Simulation summary

MgHfN2 (I41/amd, #141) was studied in WC, where its energy relative to the R-3m phase equals -11.26 meV/atom. RbIn2 (Imma, #74) was studied in r2SCAN, where its mean atomic volume equals 34.0 Å³/atom. Within HSE06+D3(BJ), Ti2WMoS2Se6 (Pmm2, #25) is found to have a calculated VBM–CBM gap of 0.00 eV. Ta2MoSi (Ama2, #40) was studied in r2SCAN, where its ΔHf equals -0.38 eV atom⁻¹. LuZrZn6 (P-6m2) was studied in PBEsol, where its average DOS within approximately ±0.2 eV of the Fermi level equals 0.394 states/eV per atom. BaMgCd (P-6m2, #187) was studied in PET-OMAD-S (machine-learned potential), where its ΔHf equals -0.17 eV atom⁻¹. TiWCu (I4mm, #107) was studied in SevenNet-l3i5 (machine-learned potential) (remark: doubtful: it relaxed to a cell whose proportions differ from the given one's by over 8%), where its minimum optical phonon frequency ω_min at the Γ point (imaginary modes negative) equals 145.2 cm⁻¹. Si2CSn (Fmm2) (+1.5% biaxial strain in the (010) plane) was studied in PBEsol (remark: without LO-TO splitting), where its highest Γ-point phonon frequency equals 674 cm⁻¹. Ge2S3 (R-3, #148) was studied in r2SCAN+rVV10, where its cell parameter a equals 6.089 Å, its cell parameter along the c axis equals 19.85 Å, its ρ_calc equals 3.774 g/cm^3, its average nearest-neighbour interatomic distance equals 2.402 Å, its distance from sulfur to the closest atom in its first coordination shell equals 2.393 Å and its distance from S to its farthest first-shell neighbor equals 2.440 Å. MgAgAs (P4/nmm, #129) was studied in LDA (remark: doubtful: it includes the strain energy of another functional's geometry), where its ΔHf equals -0.29 eV atom⁻¹. MgPt6Si (P4/mmm) was studied in HSE03+SOC, where its average DOS within approximately ±0.2 eV of the Fermi level equals 0.507 states/eV per atom. V4GaGe (P4/mmm, #123) was studied in HSE06 (remark: without LO-TO splitting), where its highest Γ-point phonon frequency equals 360 cm⁻¹. Within TPSS, MnZrF6 (Fm-3m, #225) (lattice fixed to that of MnTiF6) is found to have a net spin moment of 0.62 μB/atom. Within r2SCAN, SiGe7 (R3, #146) is found to have a mean atomic volume of 20.7 Å³/atom. Y2LuCd3 (P-3m1, #164) was studied in PET-OMat-S (machine-learned potential), where its modulus of rigidity (Hill average) equals 27.15 GPa, its E_VRH equals 70.16 GPa, its highest Γ-point phonon frequency of the simulation cell equals 135.0 cm⁻¹, its excess enthalpy over a mechanical mixture of Pm-3m YCd and Pm-3m LuCd equals 0.685 meV/atom, its Poisson's ratio (Voigt–Reuss–Hill average) equals 0.292 and its longitudinal sound speed in the polycrystalline material equals 3.537 km s⁻¹. PbSbO2F (P21/m) was studied in DD-r2SCANH+SOC, where its calculated direct gap Eg,dir equals 4.587 eV.